Simulation summary

crystal & symmetry & system & method & remark & result \\
\hline
copper & Fm$\bar{3}$m, #225 & in shear on (111) along [1-10], other stresses relaxed & r2SCAN & - & bond length d of the most stretched Cu–Cu pair at a shear strain of 14% 2.694 angstrom; bond length d of the most stretched Cu–Cu pair at a shear strain of 17.5% 2.743 angstrom \\
oxygen-vacancy–nitrogen complex near the interface of an amorphous HfO$_2$ film on amorphous SiO$_2$ & - & 1.2 Å into the amorphous HfO2 from interface 1 & r2SCAN & one site in one model; a nearby site is lower; a lower state of another sort isn't counted; a lower structure may be missing; not checked against measurements & dissociation energy for release of a free N atom, E$_F$ at midgap of a-HfO$_2$ 5.49 eV \\
c-boron arsenide & - & Re at the B position & r2SCAN & - & closest rhenium–arsenic distance, charge state 0 2.27 angstrom; displacement of Re from the lattice site in charge state 0 0.03 angstrom \\
MFM capacitor at V = 0 (film: Pca21 ZrO$_2$ (001), both electrodes: Al (110)) & - & 8 cation planes thick, fcc Al strained to fit the film, abrupt single-domain model, polarization counted from cubic fluorite, polarized from bottom to top, with one O moved from the film's outermost layer into the electrode at the bottom interface, one per 80 Å², neutral cell, planes counted from the interface that the polarization points away from & r²SCAN+rVV10 & not checked against measurements; the electrode is strained by up to 6.5%; an electrode reconstructed & average Bader charge of the cations in cation plane 1 2.43 e; average Bader charge of the cations in cation plane 2 2.67 e; average Bader charge of the cations in cation plane 3 2.68 e; average Bader charge of the cations in cation plane 4 2.68 e; average Bader charge of the cations in cation plane 5 2.68 e; average Bader charge of the cations in cation plane 6 2.68 e \\
rocksalt AlN co-doped with 4.17% Zn on the cation sublattice and 4.17% O on the anion sublattice & - & stress-free, one quasi-random Al46Zn2N46O2 cell & r²SCAN+rVV10 & this method missed its lab check & energy referenced to the wurtzite polymorph 316.1 meV per formula unit \\
a-In–Ga–Zn–O with cation ratio In:Ga:Zn = 1:1:2 & - & Zn atom (bonded to 5 O; 3.91 Å from the defect) at an O vacancy (charge 0; the missing O was bonded to 2 Ga and 1 Zn; nearest metals Zn at 1.5 Å, Ga at 1.8 Å, Ga at 2.1 Å, Zn at 3.1 Å and Zn at 3.3 Å) & HSE06 on r²SCAN geometries & such values missed their lab check; a learned potential made the glass; includes a lasting rearrangement of the glass; the sign means little, as η is near 1 & C_Q(⁶⁷Zn) 28.6 MHz \\
a-SiOC (9 at.% C, H-free, Si$_{42}$C$_{10}$O$_{64}$ supercell) & - & reaction Si-C + CH3OH → Si-OCH3 + H-C of one molecule with one Si-C bond, mean over 3 typical bonds & PBE0-D3(BJ) on r²SCAN+rVV10 geometries & the same calculation in r2SCAN+rVV10 missed its lab check on reaction energies; the glass is a bond-switching model & ΔE$_r$ with respect to the isolated gas molecule and the empty glass host (exothermic if < 0) 0.77 eV \\
gas-phase dissociative ionization e⁻ + MnCp(CO)(PF3) → Mn(CO)(PF3)⁺ + Cp + 2 e⁻ & - & - & PBE0-D3(BJ)//ωB97X-D3(BJ) & not checked against measurements; a ground state's spin is unsure & thermodynamic threshold (T = 0 K) 10.03 eV \\
gallium(III) arsenide & - & O-Si pair (O$_{\mathrm{As}}$–Si$_{\mathrm{As}}$), charge -1, spin 1/2, about C1 symmetry, nucleus: Ga with 4 As at 2.45 to 2.46 Å, 4.05 Å from the atom with the most spin, the higher in isotropic coupling's size of 2 such & DD-PBE0 on HSE06 geometries & this charge is never the stable one & net spin within the atom's Voronoi cell 0.026 electrons \\
Al(N(CH3)2)(acac) adsorbed on Al/Cu-terminated η2-CuAl(001) (axes b < c < a) & - & acac: acetylacetonate & rev-vdW-DF2 & - & adsorbate net charge from Bader charge analysis -1.33 e; work function change upon adsorption at one adsorbate per 1.48 nm² -0.71 eV; highest harmonic vibrational frequency of the adsorbate 3063 cm⁻¹ \\
atomic Ir adsorbed on Al/Ir-terminated IrAl(110) precovered with 5.9 Al(CH3) per nm² & - & 1.02 nm² cell & optB88-vdW//rev-vdW-DF2 & the same calculation in rev-vdW-DF2 missed its lab check on clean surfaces & formation energy relative to Ir(s) -0.39 eV; shift in adsorption energy vs. the clean surface (positive if weaker) -1.95 eV \\
gaseous Sb(OEt) & - & name: ethoxoantimony & binary-encounter-Bethe (BEB) theory on Hartree-Fock orbitals with an ωB97M-V threshold & this method missed its lab check & maximum total ionisation cross section by electron impact 11.3 Å² \\
hydroxylated α-Al$_2$O$_3$(0001) termination with 15.3 μ-OH/nm² & - & O atom (in C4H10AlO4; bonded to O and C) of the adsorbed product of the step O-AlMe(OiPr)* + O3 → O-AlMe(OCMe2-OOOH)* (earlier: AlMe2(OiPr) monomer binds at O-H and loses Me as CH4), coverage 0.73 per nm² & PBEsol ΔSCF on r²SCAN+rVV10 geometries & not checked against measurements; the product may have lower forms; less sure, as electrons probably drifted into a level that the hole pulls down & O 1s binding energy shift relative to O bonded to O in gas-phase O$_3$ -4.24 eV \\
Rh(111) (clean) & - & band of the antisymmetric deformation of CH3 bonded to two Rh (the lower in wavenumber of 2 such; one mode per cell) at the reacting site before the step Me* + H* → CH4 (earlier: CH4 dissociates at a bond to H), 1.0 nm² cell & r²SCAN+rVV10 & such values missed their lab check in r2SCAN+rVV10 & harm. freq. 1247 cm⁻¹; ν̃_harm with H replaced by ²H 903 cm⁻¹ \\
F-43m GaAs host with yttrium incorporated at 3.12% of the gallium lattice positions (6.9×10²⁰ cm⁻³) & - & periodic array of neutral dopants, at the undoped r2SCAN lattice, site symmetry -43m & r2SCAN & not checked against measurements & mean nearest-neighbour distance of yttrium 2.706 angstrom; distance of Y from the ideal lattice position 0.00 angstrom; average distance from the original host atom to its nearest neighbors before substitution 2.454 angstrom \\
3C-silicon carbide & - & Ni at the Si position, 3C polytype, charge +1, spin 1/2, about C3v symmetry, nucleus: Si with 4 C at 1.88 to 1.89 Å, 3.07 Å from the atom with the most spin, mean of 3 alike & DD-PBE0 on HSE06 geometries & - & net spin within the atom's Voronoi cell 0.008 electrons \\
ZrSiO4 & I41/amd & S on O's site, in the growth that favours it most, with chemical potentials relative to the elements of -0.29 eV for S and -3.34 eV for O & r²SCAN with HSE06 band edges & not checked against measurements & formation energy at the VBM for charge state +3 -1.73 eV; formation energy at the VBM for charge state +2 -0.89 eV; formation energy at the VBM for charge state +1 0.86 eV; formation energy at the VBM for charge state 0 2.50 eV; defect formation energy E^f for a mid-gap Fermi level 2.50 eV \\
amorphous In-Zn oxide (In:Zn = 5:1) & - & metal atom (of those within 4 Å) whose 1s level changes most at interstitial H (charge +1) & LAK on r²SCAN geometries & such values missed their lab check, which had only other elements; a learned potential made the glass; some sites include a lasting rearrangement of the glass & unsigned ¹¹⁵In QCC (C_Q), avg. of 21 In sites 210 MHz; unsigned quadrupolar coupling C_Q of the ¹¹⁵In nucleus, lowest value among 21 sites where the species is In 70 MHz; largest ¹¹⁵In NMR quadrupolar coupling magnitude C_Q among 21 sites where the atom in question is indium 323 MHz; SD (1σ) of abs(C_Q) for ¹¹⁵In over 21 In sites 79 MHz; mean magnitude of the ¹¹⁵In quadrupolar coupling constant C_Q over the 3 sites coordinated by 4 O 228 MHz; mean magnitude of the ¹¹⁵In quadrupolar coupling constant C_Q over the 11 sites coordinated by 5 O 252 MHz \\
the gas-phase protolysis SnCl2 + HI → SnClI + HCl & - & - & transition-state theory with Eckart tunneling on r²SCAN-D4//ωB97X-D3(BJ) & the same calculation in ωB97M-V missed its lab check on rates; overstated, as the saddle lies below the reactants & decadic logarithm of the reaction rate constant in cm³ per molecule per second at 100 °C in the high-pressure limit -9.8; decadic logarithm of the reaction rate constant in cm³ per molecule per second at 200 °C in the high-pressure limit -10.3; decadic logarithm of the reaction rate constant in cm³ per molecule per second at 300 °C in the high-pressure limit -10.7; decadic logarithm of the reaction rate constant in cm³ per molecule per second at 400 °C in the high-pressure limit -11.0 \\
a-In–Ga–Zn–O with cation ratio In:Ga:Zn = 4:2:3 & - & O atom (neighbours Zn at 1.90 Å (which has 4 O), Zn at 1.94 Å (5 O), In at 2.23 Å (5 O); 2.6 Å from the defect) at interstitial H (charge -1; as H on metal; nearest metals Zn at 1.6 Å, In at 2.0 Å, Zn at 2.7 Å, Zn at 2.8 Å and Zn at 3.1 Å) & HSE06 on r²SCAN geometries & such values missed their lab check; a learned potential made the glass; usually not the lowest form at this charge; includes a lasting rearrangement of the glass; the sign means little, as η is near 1 & C_Q(¹⁷O) 2.45 MHz; quadrupolar asymmetry 0.95 \\
a-HfO$_2$ (6.7 OH/nm²) & - & surface Hf atom (bonded to 6 O, and to F of the adsorbate; 3.1 Å below the adsorbate-free surface's top heavy atom) beside reacted CF2 (turned into CHF2 (with H from the slab, on Hf and O)), coverage 0.84 per nm² & r²SCAN on r²SCAN+rVV10 geometries & one small patch, and a learned potential made the glass; other products may be lower & Q$_{Bader}$ of Hf (ground state) 2.67 e; Bader charge on core-ionised Hf, counting the hole's positive charge 2.81 e \\
hafnium disilicide & Cmcm, #63 & free-standing (010) slab, 0.97 nm thick,, 6 atomic layers, both faces Si-terminated and cut 2.10 Å above the next Hf layer, 300 K, current along [001] & PBEsol + non-self-consistent spin-orbit coupling on rescaled r²SCAN geometries & not checked against measurements & width-normalised ballistic conductance for a chemical potential shift of -0.2 eV 9.88 G₀/nm; width-normalised ballistic conductance for a chemical potential shift of -0.1 eV 10.2 G₀/nm; width-normalised ballistic conductance for a chemical potential shift of +0.1 eV 8.65 G₀/nm; width-normalised ballistic conductance for a chemical potential shift of +0.2 eV 7.43 G₀/nm \\
ordered Ga$_{0.875}$Al$_{0.125}$As & F$\bar{4}$3m, #216 & Ti in an interstitial position, an ordered alloy, with the pure elements as reservoirs & r²SCAN with HSE06 band edges & a lower state may be missing; not checked against measurements & defect formation energy E^f for a mid-gap Fermi level 1.42 eV; most stable charge state with the Fermi level at midgap 1 e \\
cubic scandium(III) oxide & - & Sc vacancy, on the Sc site with 6 O neighbours at a mean 2.12 Å, net spin 0 μB at charge +1 and 1 μB at charge 0 & HSE06 & the spin is unsure; may be a broken-symmetry spin state; such values missed their lab check & 0 K emission peak width (FWHM) for capture of a CBM electron by the +1 charge state 0.61 eV \\